Calculated properties

With DFT-r2SCAN, we obtain for SnCuTm (P63/mmc) a closest Cu–Sn contact distance of 2.57 Å and a closest Tm–Cu contact distance of 3.15 Å.